Calculated properties

Q: What does DD-PBE0 give for N occupying the oxygen site in a-InGaZnO4 cooled from the melt at 3 K/ps (site average, EF at the conduction-band edge, referenced to ½N2 and ½O2) (remark: a learned potential made the glass; not checked against measurements, and a related check on crystals missed; a single hole may be bound too weakly)?
A: The formation energy (charge 0) is 4.71 eV.

Q: What does DD-PBE0 on HSE06 geometries give for a P-for-Si substitution in quartz (SiO2) (space group P3221, trigonal) (charge 0, spin 1/2, about C2 symmetry, nucleus: Si with 4 O at 1.61 Å, 4.63 Å from the atom with the most spin) (remark: this charge is never the stable one)?
A: The net spin on the atom (in its Voronoi cell) is 0.000 electrons.